DFT results

r2SCAN with a full core hole predicts that an O atom (neighbours Ga at 2.03 Å (which has 6 O), In at 2.12 Å (5 O), In at 2.18 Å (6 O), In at 2.50 Å (6 O)) in non-crystalline InGaZnO4 (pristine structure from quench run 4, 1 eV line broadening, absolute energy scale set by the measured peak of ZnO) (remark: such values missed their lab check; a learned potential made the glass) has a X-ray absorption onset E_onset at the O K edge (0.25 Mb criterion) of 531.51 eV, a normalized first moment of the O K-edge XAS spectrum over 528–548 eV of 538.32 eV, an O K-edge NEXAFS peak position (1st of 2) of 533.0 eV and an energy of the 2nd of 2 peaks in the O K-edge XANES of 538.7 eV.